gaseous N2F4⁻, doublet, in loosely held pieces, anion of: tetrafluorohydrazine
functional: ωB97X-D3(BJ)
closest N-F distance: 1.392 angstrom
N–N distance: 1.252 angstrom